Calculated properties

compound & system & functional & remark & result \\
\hline
bare Mo(110) surface & reaction Mo(MeCp)(CO)2(NO) → O* + C8H7MoNO2* (Mo(MeCp)(CO)2(NO) = dicarbonyl(methylcyclopentadienyl)(nitrosyl)molybdenum) at a full inhibitor layer of aniline (bound by aniline → C6H6N* + ½ H2; 2.6 per nm²), less one molecule per cell,, cell footprint 1.54 nm², gas pressure set to 10 Pa & transition-state theory on r2SCAN+rVV10 & not checked against measurements; with estimated vibrations & E_a(from adsorbed state, 250 °C) in the Arrhenius rate law 0.13 eV; log10 of the forward prefactor in s⁻¹ at 250 °C, with the adsorbed state as the initial state 13.1; decadic logarithm of the rate coefficient in s⁻¹ for reaction out of the adsorbed state at 250 °C 11.8; log10 of the backward rate constant (s⁻¹) at 250 °C -21.9; log10 of the reaction probability per surface collision at 250 °C 0.0 \\
bare Ru(10-10) surface & reaction MoO2Cl2 → MoOCl2* + O* at a full inhibitor layer of aniline (bound by aniline → C6H6N* + ½ H2; 3.3 per nm²), in-plane cell area 0.92 nm² & r2SCAN+rVV10 & not checked against measurements; an unconfirmed saddle; r2SCAN+rVV10's magnetism here may be an artefact; the inhibitors move aside, over an unknown barrier & apparent activation energy relative to the separated reactants -1.43 eV; E_TS(inhibited) − E_TS(uninhibited), each at its best site 2.70 eV \\
a-MoO3 surface (4.1 OH nm⁻²) representing the native oxide of molybdenum & reaction [C4H9S]* + Ru(tmm)(CO)3 → [C4H9S]Ru(tmm)(CO)2* + CO (Ru(tmm)(CO)3 = tricarbonyl(trimethylenemethane)ruthenium) at a full inhibitor layer of butanethiol (bound by BuSH + OH* → C4H9S* + H2O; 4.1 per nm²), less one molecule per cell,, in-plane cell area 1.46 nm² & rev-vdW-DF2//r2SCAN+rVV10 & not checked against measurements; one patch of a glass that a learned potential made & reaction energy to the adsorbed products, relative to the separated reactants 0.69 eV; energy of the separated products relative to the separated reactants 0.52 eV \\
clean (100) surface of TiN & reaction MoO2Cl2 → MoO2Cl* + Cl* at a full inhibitor layer of benzaldehyde (bound by benzaldehyde → benzaldehyde*; 2.2 per nm²), less one molecule per cell,, in-plane cell area 1.78 nm² & r2SCAN+rVV10 & - & atoms-in-molecules (AIM) charge of the reacting Ti atom at the transition state 1.86 e; atoms-in-molecules (AIM) charge of the reacting Mo atom at the transition state 1.70 e; atoms-in-molecules (AIM) charge of the reacting Cl atom at the transition state -0.69 e \\
bare Rh(111) surface & reaction Ru(EtCp)2 → Ru(EtCp)* + EtCp* (Ru(EtCp)2 = bis(ethylcyclopentadienyl)ruthenium) at a full inhibitor layer of butanethiol (bound by BuSH → C4H9S* + ½ H2; 7.0 per nm²), less one molecule per cell,, in-plane cell area 0.99 nm² & rev-vdW-DF2//r2SCAN+rVV10 & not checked against measurements; a surface atom is drawn up, over an unknown barrier; from a constrained structure, not a true saddle; its electronic state is in doubt; r2SCAN+rVV10's magnetism here may be an artefact; the reference layer relaxed to a lower form & apparent activation energy relative to the separated reactants 5.08 eV; E_TS − E_IS, with the adsorbed state as initial state (IS) 5.71 eV; E_TS(inhibited) − E_TS(uninhibited), each at its best site 7.17 eV \\
amorphous SiO2 with 4.1 OH per nm² & bis(ethylcyclopentadienyl)ruthenium adsorbed on a full inhibitor layer of octylphosphonic acid (bound by OctPO3H2 + OH* → PC8H18O3* + H2O; 4.1 per nm²), 1.45 nm² cell & transition-state theory on optB88-vdW//r2SCAN+rVV10 & not checked against measurements; one patch of a glass that a learned potential made; the slab has a lower form; with estimated vibrations & log10 k_des (k_des in s⁻¹) for desorption of the intact molecule at 150 °C 9.6; log10 k_des (k_des in s⁻¹) for desorption of the intact molecule at 250 °C 11.3; log10 k_des (k_des in s⁻¹) for desorption of the intact molecule at 350 °C 12.4 \\
wurtzite CoO(0001) with 5.7 bridging OH per nm² (a model of cobalt's native oxide) & reaction O-[C6H11]* + HfCl4 → O-HfCl3* + [C6H11]Cl* at a full inhibitor layer of 3-hexyne (bound by hexyne + H* → C6H11*; 2.8 per nm²), less one molecule per cell,, 1.40 nm² cell, gas at 10 Pa & transition-state theory on rev-vdW-DF2//r2SCAN+rVV10 & not checked against measurements; an unconfirmed saddle; this method nearly closes the oxide's gap; with estimated vibrations & decadic logarithm of the rate coefficient in s⁻¹ for reaction out of the adsorbed state at 250 °C -13.2 \\
amorphous WO3 slab with a surface OH density of 4.1 per nm², modeling the native oxide on tungsten & MoO2Cl2 adsorbed on a full inhibitor layer of 3-hexyne (bound by hexyne + H* → C6H11*; 2.7 per nm²), cell footprint 1.46 nm², gas pressure set to 10 Pa & transition-state theory on r2SCAN+rVV10 & not checked against measurements; one patch of a glass that a learned potential made; with estimated vibrations & common logarithm of the fraction of sites occupied by the intact molecule at equilibrium at 400 °C, disregarding reactions -9.6 \\